At the LAK on r²SCAN geometries level, an O atom (bonded to 1 In, 2 Ga and 1 Zn; 3.82 Å from the defect) at interstitial H (charge +1; as a hydroxyl; nearest metals Zn at 2.4 Å, Zn at 2.5 Å, In at 2.6 Å, In at 2.8 Å and Ga at 3.3 Å) in amorphous InGaZnO4 cooled from the melt at 3 K/ps (remark: such values missed their lab check; a learned potential made the glass) shows a ¹⁷O quadrupolar coupling constant C_Q of -2.70 MHz.